DFT results

Task: estimate the rev-vdW-DF2 result for O migration toward the surface in the N-terminated ε-phase TaN(10$\bar{1}$1) slab (weakest-bound of 4 O adatoms per supercell (4.8 atoms/nm²), from its preferred site 2.15 to 4.3 Å below the surface to its preferred subsurface site in the top 2.15 Å, others still adsorbed) (remark: not checked against measurements; the saddle leads to a state with a displaced host atom).
Answer: overall barrier (without zero-point energy) 3.14 eV, zero-point correction to the barrier -0.04 eV and rate prefactor (300 °C) 9.3e+12 s⁻¹

Task: estimate the RPBE//r²SCAN+rVV10 result for the etch step *Ga + *OH + HBr(g) → *Ga-Br + H2O(g) (HBr turning OH into H2O; once the site has reacted with 1 HBr) on pristine β-Ga$_2$O$_3$(010) (1.37 nm² slab model) (remark: not checked against measurements; a barrierless path may exist; a higher saddle may lie on the way; includes a rearrangement after desorption; the barrier may be largely the molecule's release from another site; the surface is metastable, as it has a lower form).
Answer: overall barrier (largest rise from any state to a later one, desorption included) 0.64 eV

Q: What does rev-vdW-DF2 give for indiffusion of atomic oxygen at the silicon/titanium-terminated Ti$_5$Si$_3$(0001) surface (most weakly bound atom of a 10.4 atoms/nm² O adlayer (5 per cell), the rest remaining adsorbed, from its most stable subsurface site within 2.15 Å of the surface to its most stable site at a depth of 2.15–4.3 Å) (remark: not checked against measurements)?
A: The overall barrier (without zero-point energy) is 2.27 eV, the zero-point correction to the barrier is -0.01 eV and the rate prefactor (300 °C) is 6.2e+12 s⁻¹.

Task: estimate the r²SCAN+rVV10 on rescaled rev-vdW-DF2 geometries result for inward diffusion of H at the Mo/Si-terminated tetragonal MoSi$_2$(110) surface (most weakly bound atom of a 9.3 atoms/nm² H adlayer (5 per cell), the rest remaining adsorbed, from its most stable subsurface site within 2.15 Å of the surface to its most stable site at a depth of 2.15–4.3 Å) (remark: not checked against measurements).
Answer: overall barrier (without zero-point energy) 0.61 eV

Q: What does BEEF-vdW on rescaled rev-vdW-DF2 geometries give for oxygen in-diffusion at Ru(10$\bar{1}$1) (most weakly bound atom of a 15.1 atoms/nm² O adlayer (10 per cell), the rest remaining adsorbed, from its most stable subsurface site within 2.15 Å of the surface to its most stable site at a depth of 2.15–4.3 Å) (remark: not checked against measurements)?
A: The overall barrier (without zero-point energy) is 2.16 eV.

Task: estimate the rev-vdW-DF2//r²SCAN+rVV10 result for the etch step *AlF + *O + HF(g) + HF(g) → *AlF-F + *O-H + HF(g) (HF splitting its H-F bond over AlF and O, with a second HF as the proton's relay) on amorphous Al2O3 with 7.2 F per nm² (at a site with one Al that starts bonded to F at 1.78, O at 1.80, O at 1.88, O at 1.88 and O at 1.88 Å, 1.11 nm² cell) (remark: not checked against measurements; a better way to the gas may need less; a higher saddle may lie on the way; a lower path may exist; one patch of a glass that a learned potential made; one site of one small amorphous model; the surface is metastable, as it has a lower form).
Answer: overall barrier (largest rise from any state to a later one, desorption included) 0.98 eV

Task: estimate the r²SCAN+rVV10 result for the ligand transfer F* + TiCl4 → Cl* + TiFCl3, which hands Cl to a top Sc atom (originally bonded to 6 F) on six-coordinated surface site of ScF$_3$(100) (A = 1.62 nm² per surface cell) (remark: this method missed its lab check on barriers; a higher saddle may lie on the way; a lower path may exist; a more strongly bound state lies off this path).
Answer: overall barrier (largest rise from any state to a later one, desorption included) 1.56 eV

Q: What does rev-vdW-DF2//r²SCAN+rVV10 give for the ligand transfer F* + BCl3 → Cl* + BFCl2, which hands Cl to a top Cd atom (originally bonded to 7 F) on CdF2(111) (1.50 nm² cell) (remark: r2SCAN+rVV10 missed its lab check on barriers; a barrierless path may exist; a more strongly bound state lies off this path; the saddle may be that of another motion)?
A: The overall barrier (largest rise from any state to a later one, desorption included) is 0.20 eV.

Q: What does RPBE//r²SCAN+rVV10 give for the etch step (*Si)(*SiH)2Si• + Cl2(g) → (*Si)(*SiH)2SiCl + Cl(g) (the dangling bond taking Cl from Cl2) on slab of Si(110) whose top-layer atoms are each capped with one H (1.25 nm² slab model) (remark: r2SCAN+rVV10 missed its lab check on barriers; no saddle was found; other bonds change too; semilocal DFT tends to lower or remove radicals' barriers; the barrier from the intact adsorbed state is unknown)?
A: The overall barrier (largest rise from any state to a later one, desorption included) is 1.47 eV.

Q: What does HSE06-D3(BJ)//r²SCAN+rVV10 with a ωB97M-V cluster correction give for the etch step (*N)2(*NH)SiF + HF(g) + NH3(g) → (*N)(*NH)SiF2 + *NH + NH3(g) (HF breaking the Si-N back bond (to *N), with NH3 as the proton's relay) on β-Si$_3$N$_4$(0001) at surface densities of 6.0 F nm⁻² and 6.0 NH nm⁻² (1.50 nm² slab model) (remark: r2SCAN+rVV10 missed its lab check on barriers; a better way to the gas may need less)?
A: The overall barrier (largest rise from any state to a later one, desorption included) is 1.22 eV.

Q: What does HSE06-D3(BJ)//r²SCAN+rVV10 give for the etch step (*O)3SiF + HF(g) + H2O(g) → (*O)2SiF2 + *OH + H2O(g) (HF breaking the Si-O back bond, with H2O as the proton's relay; once the site has reacted with 1 HF) on adsorbate-free α-quartz SiO$_2$(0001) terminated by siloxane bridges (1.44 nm² slab model) (remark: r2SCAN+rVV10 missed its lab check on barriers; a better way to the gas may need less)?
A: The overall barrier (largest rise from any state to a later one, desorption included) is 1.07 eV.

Task: estimate the RPBE on rescaled rev-vdW-DF2 geometries result for outward migration of boron at Nb(110) (1.6 at./nm² of B, subsurface-to-surface migration between the most stable sites, starting depth up to 2.15 Å) (remark: not checked against measurements).
Answer: overall barrier (without zero-point energy) 0.93 eV